| compound | case | theory | remark | result |
|---|---|---|---|---|
| the gas-phase protolysis WCl2I3 + HI → WClI4 + HCl | - | PBE0-D3(BJ)//ωB97X-D3(BJ) | the same calculation in ωB97M-V missed its lab check on activation energies; strong spin-orbit coupling is left out | enthalpy of activation at 298 K (doublet pathway, from separated reactants) 9.3 kJ/mol |
| MoOCl3F + HF → MoOCl2F2 + HCl (gas-phase protonolysis) | - | PBE0-D3(BJ)//ωB97X-D3(BJ) | the same calculation in ωB97M-V missed its lab check on activation energies | enthalpy of activation at 298 K (singlet pathway, from separated reactants) 24.7 kJ/mol |
| protonolysis channel of the gas-phase IrF6 + (CH3)2NNH2 reaction leading to Ir(CH3N(CH3)NH)F5 + HF | - | PBE0-D3(BJ)//ωB97X-D3(BJ) | the same calculation in ωB97M-V missed its lab check on activation energies; strong spin-orbit coupling is left out | Δ‡H at 298 K (quartet path, vs. separated reactants) -71.5 kJ/mol |
| the gas-phase oxidative addition CuCp + HCl → CuHCpCl | - | ωB97M-V//ωB97X-D3(BJ) | this method missed its lab check on activation energies | Δ‡H at 298 K (triplet PES, referenced to separated reactants) 156.1 kJ/mol |
| gas-phase reaction of AlH(CH3)2 with CH3C(O)OH giving AlH(CH3C(O)O)(CH3) and CH4 | - | ωB97M-V//ωB97X-D3(BJ) | this method missed its lab check on activation energies | enthalpy of activation at 298 K (singlet pathway, from separated reactants) -82.5 kJ/mol |
| vapor-phase ligand metathesis of SiHBr3 with SiH4 giving SiH2Br2 and SiH3Br | - | PBE0-D3(BJ)//ωB97X-D3(BJ) | not checked against measurements | enthalpy of activation at 298 K (singlet pathway, from separated reactants) 167.1 kJ/mol |
| Mo(N(CH3)2)4(g) + CH3(g) → Mo(CH3NCH2)(N(CH3)2)3(g) + CH4(g) | - | PBE0-D3(BJ)//ωB97X-D3(BJ) | the same calculation in ωB97M-V missed its lab check on activation energies | enthalpy of activation at 298 K (doublet pathway, from separated reactants) -12.9 kJ/mol |
| the gas-phase abstraction IrCl(CO)3 + SiH3 → Ir(CO)3 + SiH3Cl | - | ωB97M-V//ωB97X-D3(BJ) | this method missed its lab check on activation energies; strong spin-orbit coupling is left out | enthalpy of activation at 298 K (doublet pathway, from separated reactants) -60.5 kJ/mol |
| SiH3N(CH3)2 + CH3C(O)OH → SiH3OC(CH3)(O) + HN(CH3)2 (gas-phase protonolysis) | - | PW6B95-D3(BJ)//ωB97X-D3(BJ) | the same calculation in ωB97M-V missed its lab check on activation energies | enthalpy of activation at 298 K (singlet pathway, from separated reactants) -20.2 kJ/mol |
| SiCl2(CH3)2 + HCl → SiCl3CH3 + CH4 (gas-phase protonolysis) | - | r²SCAN-D4//ωB97X-D3(BJ) | the same calculation in ωB97M-V missed its lab check on activation energies | enthalpy of activation at 298 K (singlet pathway, from separated reactants) 166.7 kJ/mol |
| gas-phase elimination of Hacac (enol acetylacetone) from Co(acac)2 + HI, forming Co(acac)I | Hacac: acetylacetone (enol), acac: acetylacetonate | r²SCAN-D4//ωB97X-D3(BJ) | the same calculation in ωB97M-V missed its lab check on activation energies; the saddle lies below the separated products | Δ‡H at 298 K (quartet path, vs. separated reactants) -15.0 kJ/mol |
| MoO2Br2 + CH3CH2OH → MoO2(CH3CH2O)Br + HBr (gas-phase protonolysis) | - | PW6B95-D3(BJ)//ωB97X-D3(BJ) | the same calculation in ωB97M-V missed its lab check on activation energies | enthalpy of activation at 298 K (singlet pathway, from separated reactants) 31.0 kJ/mol |
| the gas-phase protolysis Ga(C2H5)2F + HF → Ga(C2H5)F2 + C2H6 | - | ωB97M-V//ωB97X-D3(BJ) | this method missed its lab check on activation energies | enthalpy of activation at 298 K (singlet pathway, from separated reactants) 23.6 kJ/mol |
| gas-phase ligand exchange NiH(tmeda)Cl + SiH4 → NiH2(tmeda) + SiH3Cl | tmeda: tetramethylethylenediamine | PBE0-D3(BJ)//ωB97X-D3(BJ) | not checked against measurements; a ground state's spin is unsure | enthalpy of activation at 298 K (singlet pathway, from separated reactants) 73.1 kJ/mol |
| vapor-phase ligand metathesis of NbHCl4 with SiH4 giving NbH2Cl3 and SiH3Cl | - | ωB97M-V//ωB97X-D3(BJ) | not checked against measurements | enthalpy of activation at 298 K (singlet pathway, from separated reactants) 79.2 kJ/mol |
| ReCl5 + CH3OH → Re(CH3O)Cl4 + HCl (gas-phase protonolysis) | - | CCSD(T)//ωB97X-D3(BJ) | the same calculation in ωB97M-V missed its lab check on activation energies; strong spin-orbit coupling is left out; its basis overbinds saddles with such heavy atoms, so the barrier is probably too low | Δ‡H at 298 K (triplet PES, referenced to separated reactants) -5.0 kJ/mol |
| ligand-exchange reaction (COD)Pt(CH3)2 + BCl3 → (COD)Pt(CH3)Cl + BCl2CH3 in the gas phase | cod: 1,5-cyclooctadiene | PW6B95-D3(BJ)//ωB97X-D3(BJ) | not checked against measurements; a far lower saddle may exist | enthalpy of activation at 298 K (singlet pathway, from separated reactants) 14.7 kJ/mol |
| the gas-phase protolysis SiF4 + (CH3)3CNH2 → SiF3NHC(CH3)3 + HF | - | PW6B95-D3(BJ)//ωB97X-D3(BJ) | the same calculation in ωB97M-V missed its lab check on activation energies | enthalpy of activation at 298 K (singlet pathway, from separated reactants) 88.8 kJ/mol |
| the gas-phase protolysis Ti(NH2)3F + NH3 → Ti(NH2)4 + HF | - | r²SCAN-D4//ωB97X-D3(BJ) | the same calculation in ωB97M-V missed its lab check on activation energies; the saddle lies below the separated products | enthalpy of activation at 298 K (singlet pathway, from separated reactants) 66.2 kJ/mol |
| gas-phase oxidative addition Ir(EtCp)(CO) + CH3OH → IrH(CH3O)(EtCp)(CO) | - | r²SCAN-D4//ωB97X-D3(BJ) | the same calculation in ωB97M-V missed its lab check on activation energies; strong spin-orbit coupling is left out | enthalpy of activation at 298 K (singlet pathway, from separated reactants) -53.4 kJ/mol |
| Pt(CH2CHCH2)2 + HBr → Pt(CH2CHCH2)Br + CH3CHCH2 (gas-phase protonolysis) | - | PW6B95-D3(BJ)//ωB97X-D3(BJ) | the same calculation in ωB97M-V missed its lab check on activation energies | enthalpy of activation at 298 K (singlet pathway, from separated reactants) 53.7 kJ/mol |
| protonolysis channel of the gas-phase WBr5 + (CH3)3CNH2 reaction leading to W((CH3)3CNH)Br4 + HBr | - | PW6B95-D3(BJ)//ωB97X-D3(BJ) | the same calculation in ωB97M-V missed its lab check on activation energies; strong spin-orbit coupling is left out | enthalpy of activation at 298 K (doublet pathway, from separated reactants) 20.1 kJ/mol |
| BBr3 + CH3CH2OH → BBr2OCH2CH3 + HBr (gas-phase protonolysis) | - | ωB97M-V//ωB97X-D3(BJ) | this method missed its lab check on activation energies | enthalpy of activation at 298 K (singlet pathway, from separated reactants) 1.2 kJ/mol |
| gas-phase ligand exchange Co(acac)2 + SiH(CH3)3 → CoH(acac) + Si(CH3)3(OC(CH3)(CHC(CH3)(O))) | acac: acetylacetonate | PBE0-D3(BJ)//ωB97X-D3(BJ) | not checked against measurements; the saddle lies below the separated products | Δ‡H at 298 K (quartet path, vs. separated reactants) 90.0 kJ/mol |